First-principles data

At the r2SCAN meta-GGA level, MgHg<sub>2</sub>Zn<sub>3</sub>S<sub>6</sub> (P3m1) shows a density of 5.093 g/cm3, a ⟨d<sub>NN</sub>⟩ of 2.388 Å, a lattice constant a of 3.950 Å, a lattice constant c of 19.64 Å and an average distance from the S site to its 4 nearest neighbors of 2.435 Å.
At the r2SCAN meta-GGA level, Ca<sub>2</sub>Sb<sub>2</sub>O<sub>7</sub> (C2/m) shows a density of 4.077 g/cm3, a ⟨d<sub>NN</sub>⟩ of 1.952 Å, a lattice constant a of 6.711 Å, a lattice constant b of 9.929 Å, a lattice constant c of 5.424 Å and a β (conventional cell) of 100.9 degrees.